orthorhombic TlY2F7 (Cmmm, orthorhombic) / r2SCAN0 / cell volume per atom: 17.1 A^3/atom
β-Tm2Si2O7 / r2SCAN / formation energy per atom: -3.55 eV/atom
rhombohedral Sr3CoO5 (R3m, rhombohedral) / r2SCAN+U / total magnetic moment per atom: 0.00 μ_B/atom
LuAl2B6 (Pmma) / PBE / incompressibility: 183 GPa
Ni8H (Fm-3m), transition: Curie / PBE force theorem, Monte Carlo / TC (magnetic force theorem): 295 K
hexagonal NaNbO2 (P63/mmc, hexagonal) / r2SCAN / computed smallest direct gap: 1.90 eV
trigonal Fe3RuRh2 (P-3m1, trigonal) / r2SCAN / total magnetic moment per atom: 2.28 μ_B/atom
tetragonal Bi2CoFeO6 (P4mm, tetragonal) / r2SCANh / computed smallest direct gap: 2.76 eV / ρ: 7.99 g cm⁻³